Calculated properties

Bi4Se3SCl4 (space group Pm) was studied in r2SCAN+D4 (remark: doubtful: the cell and its end members may not have kept one structure), where its mixing energy relative to BiSCl and BiSeCl in the Pnma structure equals 2.823 meV atom⁻¹.
Within r2SCAN+D4, Bi4SeS3Cl4 (space group Pm) (remark: doubtful: the cell and its end members may not have kept one structure) is found to have a mixing energy relative to BiSCl and BiSeCl in the Pnma structure of 3.690 meV atom⁻¹.